Computed values

crystal; symmetry; method; atomic volume [A^3/atom]
SrPt₂O₆; P3̄1m; DFT-LDA; 13.4